Calculations on the neutral O vacancy (VO) in GaIr$_2$O$_6$ [P$\bar{4}$2$_1$m, No. 113] (oxygen chemical potential at its upper limit) with DFT (r2SCAN) yield a defect formation energy of 2.5 eV.

With DFT (r2SCAN), we obtain for the neutral S vacancy (VS) in PtSc$_6$S$_4$ [Cmcm, No. 63] (sulfur chemical potential at its upper limit) a defect formation energy of 4.4 eV.

With DFT (r2SCAN), we obtain for the neutral Ca vacancy (VCa) in Ca$_3$Ag$_8$ [Im$\bar{3}$m, No. 229] (calcium chemical potential at its upper limit) a defect formation energy of 1.9 eV.

Calculations on the neutral O vacancy (VO) in K$_4$Hf$_5$O$_{12}$ [P$\bar{3}$m1, No. 164] (oxygen chemical potential at its upper limit) with DFT (r2SCAN) yield a defect formation energy of 6.7 eV.

Calculations on the neutral Nb vacancy (VNb) in strontium aluminum niobate (Sr$_2$AlNbO$_6$) [Fm$\bar{3}$m, No. 225] (niobium chemical potential at its upper limit) with DFT (r2SCAN) yield a defect formation energy of 16.3 eV.

With DFT (r2SCAN), we obtain for the neutral O vacancy (VO) in wolframite-type nickel molybdate (oxygen chemical potential at its upper limit) a defect formation energy of 4.2 eV.

Calculations on a neutral O vacancy in SrRuO4 [I41/a] (O-rich) with DFT (r2SCAN) yield a defect formation energy of 2.5 eV.

With DFT (r2SCAN), we obtain for the neutral As vacancy (VAs) in PdAsS [P2$_1$3, No. 198] (arsenic chemical potential at its upper limit) a defect formation energy of 1.6 eV.